When TlCdGeBr5 in C2/c, #15 is calculated with r²SCAN+rVV10, the main component Vzz of the EFG tensor at Tl is 12.5 ×10²¹ V/m², the electric field gradient asymmetry η at the thallium nucleus is 0.17, the main component Vzz of the EFG tensor at Cd is -4.63 ×10²¹ V/m², the electric field gradient asymmetry η at the cadmium nucleus is 0.25, the main component Vzz of the EFG tensor at Ge is -4.71 ×10²¹ V/m² and the electric field gradient asymmetry η at the germanium nucleus is 0.13.
We ran r2SCAN on Sr6PbO8 (strontium lead oxide) in Fm-3m, #225 and found that its shortest Pb–O bond length is 2.24 Å and its shortest Sr–O bond length is 2.55 Å.
We ran r2SCAN on GdNi4As2 in P42/mnm and found that its ρ × λ (worst axis) is 21.5 ×10⁻¹⁶ Ω m².
When Ta4Ru2N (tantalum ruthenium nitride) in Fd-3m, #227 is calculated with r2SCAN, the shortest Ta–N bond length is 2.21 Å and the shortest Ta–Ru bond length is 2.62 Å.
We ran r2SCAN on MoMnFe2 in F-43m and found that its ⟨V_Bader⟩(Mo) is 14.9 Å3, its ⟨V_Bader⟩(Mn) is 11.5 Å3 and its ⟨V_Bader⟩(Fe) is 11.9 Å3.
We ran r2SCAN on Ti4V3Mn5 in Amm2 and found that its ωp is 2.08 eV, its rms electron group velocity at EF is 2.27 ×10⁵ m/s, its ρ0λ product is 27.9 ×10⁻¹⁶ Ω m², its plasma frequency along the direction where it is lowest is 2.03 eV, its plasma frequency along the direction where it is highest is 2.16 eV and its resistivity–mean free path product along the best axis is 26.4 ×10⁻¹⁶ Ω m².
When intermetallic CrFe3 in Pm-3n, #223 is calculated with r2SCAN, the average net Bader charge per Cr atom is 0.39 e and the average net Bader charge per Fe atom is -0.13 e.
When Rb2PbBi2 in C2/m is calculated with r²SCAN+rVV10, the computed Eg (direct) is 0.28 eV and the computed fundamental gap including spin–orbit effects is 0.00 eV.
When LiEuUF8 (lithium europium uranium fluoride) in I-4, #82 is calculated with r²SCAN+U, the net magnetization is 0.60 T and the electron spin polarisation at εF is 100 %.
When tetragonal Ta in P42/mnm, #136 is calculated with r2SCAN, the formation energy per atom is -0.01 eV atom⁻¹.
When Ba6Pt2P (barium platinum phosphide) in C2/m, #12 is calculated with r²SCAN+rVV10, the main component Vzz of the EFG tensor at P is 1.09 ×10²¹ V/m² and the electric field gradient asymmetry η at the phosphorus nucleus is 0.14.
When KNaYF5 (potassium sodium yttrium fluoride) in C2/c, #15 is calculated with HSE06, the computed energy band gap is 8.45 eV.